Calculations on C<sub>6</sub>H<sub>8</sub>GdNO<sub>9</sub>S [P-1] with r2SCAN+rVV10 shifted to the HSE06 gap yield a refractive index at long wavelengths of 1.69, an electronic permittivity of 2.85, a refractive index at 589 nm of 1.73, a birefringence at long wavelengths of 0.254, a birefringence at 589 nm of 0.293 and a Abbe number of 23.
Calculations on SnSr<sub>2</sub>K<sub>4</sub>P<sub>4</sub> [Cc] with r2SCAN+rVV10 shifted to the HSE06 gap yield a refractive index at long wavelengths of 2.47, an electronic permittivity of 6.11, a refractive index at 589 nm of 2.80, a birefringence at long wavelengths of 0.054, a birefringence at 589 nm of 0.048 and an onset of direct absorption at 1 per μm of 1.71 eV.
With r2SCAN+U shifted to the HSE06 gap, we obtain for TaCrLaCaO<sub>6</sub> [Pc] a refractive index at long wavelengths of 2.09, an electronic permittivity of 4.38, a refractive index at 589 nm of 2.16, a birefringence at long wavelengths of 0.042, a birefringence at 589 nm of 0.071 and a Abbe number of 19.
With r2SCAN shifted to the HSE06 gap, we obtain for CsGa<sub>3</sub>Se<sub>2</sub>O<sub>6</sub>F<sub>6</sub> [P6<sub>3</sub>mc] a refractive index at long wavelengths of 1.63, an electronic permittivity of 2.67, a refractive index at 589 nm of 1.65, a birefringence at long wavelengths of 0.072, a birefringence at 589 nm of 0.077 and a Abbe number of 53.
With r2SCAN+rVV10 shifted to the HSE06 gap, we obtain for C18H14N4 [P-1] a refractive index at long wavelengths of 1.88, an electronic permittivity of 3.55, a refractive index at 589 nm of 1.97, a birefringence at long wavelengths of 0.726, a birefringence at 589 nm of 0.872 and a Abbe number of 13.
Calculations on FeCd<sub>2</sub>SbO<sub>6</sub> [R3] with r2SCAN+U shifted to the HSE06 gap yield a refractive index at long wavelengths of 2.05, an electronic permittivity of 4.21, a refractive index at 589 nm of 2.12, a birefringence at long wavelengths of 0.055, a birefringence at 589 nm of 0.063 and a Abbe number of 21.
With r2SCAN shifted to the HSE06 gap, we obtain for GeNb<sub>2</sub>O<sub>6</sub> [R3m] a refractive index at long wavelengths of 2.26, an electronic permittivity of 5.12, a refractive index at 589 nm of 2.36, a birefringence at long wavelengths of 0.086, a birefringence at 589 nm of 0.088 and a Abbe number of 17.
Calculations on ULa<sub>3</sub>K<sub>3</sub>Se<sub>8</sub> [R-3m] with r2SCAN+rVV10 shifted to the HSE06 gap yield a refractive index at long wavelengths of 2.11, an electronic permittivity of 4.46, a refractive index at 589 nm of 2.20, a birefringence at long wavelengths of 0.157, a birefringence at 589 nm of 0.193 and an onset of direct absorption at 1 per μm of 2.74 eV.